Simulation summary

Compound; Symmetry; System; Method; Remark; Result; observed
tetragonal Sc2O2Se; I-4m2; -; PBE; -; K0 115 GPa; -
C; -; sheet, +0.5% biaxial strain in its plane; PBEsol; -; theoretical electronic band gap 0.0 eV; -
monoclinic Ge2Bi2Te5; Cm; -; r2SCAN; -; "unit cell dimension a 13.78 Å; unit-cell parameter b 6.174 Å; lattice constant c 9.723 Å; density ρ 6.631 g/cm3; mean nearest-neighbor separation 2.846 Å; lattice angle β of the conventional cell 133.3 °"; Ge2Bi2Te5 (trigonal, P-3m1): density = 7.244 g/cm³ (calculated from lattice parameters)
orthorhombic TiTaAl2; Cmmm; -; MACE-MPA-0 (machine-learned potential); -; K0 157 GPa; -
cubic CsKTe; F-43m; in the CsKSe lattice; GW (G0W0@PBE); -; theoretical electronic band gap 3.6 eV; -
rhombohedral Ni4AgPdSn2; R3m; -; PBEsol; -; "density ρ 10.13 g/cm3; mean nearest-neighbor separation 2.608 Å; unit cell dimension a 4.297 Å; lattice constant c 21.11 Å; average Pd-site bond length (8 nearest neighbors) 2.622 Å"; -
face-centered cubic gold; -; -; PBE; -; "electronic DOS in a window of about ±0.2 eV centered on the Fermi energy 0.235 states/eV per atom; average vF 16.40 10⁵ m/s"; -
trigonal GaAlNSb; P3m1; -; r2SCAN; doubtful; average vF 4.537 10⁵ m/s; -